compound  symmetry  functional  volume [Å³/atom]
orthorhombic indium suboxide  Imma  r²SCAN  22